DFT results

I1 Mg1 Sb1 Se2 [C2/m, No. 12], [100] axis strained uniaxially by +0.8% | DFT-PBEsol | static k value: 27.7
C3 Ca3 Se1 [Cmmm, No. 65] | SevenNet-l3i5 (machine-learned potential) | ΔH_f: -0.60 eV/atom
Cu2HgSnSTe2Se [Cm] | r²SCAN+rVV10 | D(E) averaged from about 0.2 eV below to about 0.2 eV above E_F: 0.076 states/eV per atom
Ge2 Hf1 O8 Sn1 [I-4, No. 82] | BEEF-vdW (remark: doubtful) | directionally averaged hole effective mass (harmonic mean): 1.219 m_e